In$_{8}$Al$_{2}$As$_{8}$BiSb (Pm, monoclinic)
functional: B1WC
remark: doubtful: it includes the strain energy of another functional's geometry
formation energy referenced to the R3m phases of In$_{4}$AlAs$_{4}$Sb and In$_{4}$AlAs$_{4}$Bi: 4.017 meV/atom